Computed values

DFT-PBEsol gives TaTiCo6 in P4/nmm (2 + 2 superlattice) a mean atomic volume of 12 A^3/atom. SCAN predicts that Sb3S2 in R-3m has a near-Fermi-level density of states (DOS, window half-width ≈ 0.4 eV) of 0.513 states/eV per atom. PBEsol+DMFT gives Mo2SiP in P21/c (2 + 2 superlattice) a largest paramagnetic-state d-shell local moment at long times of 0.146 μB, a max. d-shell μ_inst of 1.756 μB and a mass enhancement m*/m of 1.139. PET-OMAD-S (machine-learned potential) predicts that MgLa2N2 in I4/mmm has a Hill-averaged shear modulus GH of 26.15 GPa, a VRH Young's modulus of 70.89 GPa, a c11 of 130.4 GPa, a c12 of 83.66 GPa, a c13 of 48.30 GPa and a c33 of 121.8 GPa. DFT (r2SCAN) gives Cs2Cu2SSe in Amm2 (remark: doubtful) a harmonic average of the effective mass of holes over crystal directions of 0.604 m0. HISS gives Sc6Ru4FeCo in P4/mmm (1 + 1 superlattice) a computed band gap of 0.0 eV. SevenNet-l3i5 (machine-learned potential) predicts that Ti2Co3Ir3 in R-3m (2 + 2 superlattice) has a formation energy of -0.5 eV/atom. hybrid DFT (HSE06) gives ordered Zr0.5Ti0.5O2 in Pmma (2 + 2 superlattice) a mean atomic volume of 12 A^3/atom.